At the PBEsol level, Ba2SrMnS5O (#107) (remark: doubtful: the cell and its end members may not have kept one structure) shows a ΔE_mix vs. Fm-3m Ba2SrMnO6 and Fm-3m Ba2SrMnS6 of -10.00 meV atom⁻¹.